First-principles data

* (110) BC3Sc3 surface (P4/mmm), 7.0 Å film: r²SCAN work function 3.66 eV
* (11-20) Mg4PtSi2 surface (R-3m), 6.6 Å film: r²SCAN work function 3.95 eV
* Co5CuGa4 (P4/mmm), (110) surface, 8.0 Å film: PBEsol work function 4.88 eV
* (11-20) AgTe6Ti3 surface (R-3), 9.8 Å film: GAM work function 4.82 eV
* (100) AlCoNb surface (Pnma), 9.0 Å film: r²SCAN work function 4.23 eV
* VSn (P6/mmm), (10-11) surface, 7.6 Å film: SCAN+rVV10 work function 4.57 eV
* (110) GeO4V surface (I4_1md), 8.9 Å film: PBEsol work function 5.62 eV
* (010) Cu5Ni surface (Amm2), 6.3 Å film: HSE06 work function 4.27 eV
* (11-20) CaCu2Ga2Sc surface (P-3m1), 6.4 Å film: TASK work function 3.61 eV
* GeSe3Sn (P-31m), atomically thin sheet, 1 layer: vdW-DF3-opt2 work function 5.30 eV
* (110) AlHf2Pt2Sb surface (I-42d), 6.6 Å film: HSE06 work function 4.13 eV
* (110) Ag3Cu surface (P4/mmm), 6.0 Å film: WC work function 4.28 eV
* (10-10) BiIrY surface (P-62m), 13.1 Å film: vdW-DF-cx work function 2.84 eV
* YNi4ZnSn2 (R-3m), (11-20) surface, 6.3 Å film: HISS work function 4.39 eV
* (010) IrV5 surface (Cmmm), 12.5 Å film: LDA work function 4.44 eV
* (110) AgPdZr surface (I4mm), 9.8 Å film: PBEsol work function 4.29 eV
* (101) In4RhSc5 surface (P4/mmm), 12.5 Å film: LDA work function 3.13 eV
* (11-20) AgAuLaPd surface (R3m), 11.5 Å film: r2SCAN+SOC work function 3.74 eV
* CoTi2S4 (C2/m), (010) surface, 5.0 Å film: r²SCAN (remark: doubtful) work function 5.00 eV
* (11-20) Ir3Zn surface (P-6m2), 5.4 Å film: LDA work function 4.82 eV
* (0001) hexagonal close-packed elemental tin surface, 10.7 Å film: HSE12 work function 4.27 eV; vs experiment: Sn (I41/amd): work function = 4.43 eV (contact potential difference)
* LaRuSn3 (I4mm), (100) surface, 7.1 Å film: HSE06 work function 4.08 eV
* NbCo (Pnma), (001) surface, 5.0 Å film: r²SCAN work function 4.07 eV
* Ca8Rh (Fm-3m), (111) surface, 6.4 Å film: MGGAC (remark: doubtful) work function 2.75 eV
* CoCu2Al (C2/m), (010) surface, 6.7 Å film: PBEsol work function 4.10 eV
* (110) Ni4Ti surface (I4/m), 7.9 Å film: r2SCAN+rVV10 work function 4.42 eV
* (010) Ag5Ba6Pd surface (Cmmm), 16.7 Å film: PBEsol work function 2.37 eV
* (101) Al2Ru3W surface (P4/mmm), 11.4 Å film: PBEsol work function 4.25 eV
* (100) BiHfZr surface (I4mm), 11.2 Å film: HSE06 work function 3.74 eV
* Zr4Sn2CN (P-3m1), (11-20) surface, 5.0 Å film: LDA work function 3.52 eV
* (101) Ir2MgY3 surface (P4/mmm), 9.9 Å film: r2SCAN+rVV10 work function 3.61 eV
* AgCu5Pt4, thin film exposing the (101) face, about 8 Å thick ({501} on the underlying tetragonal axes): PBEsol work function 4.98 eV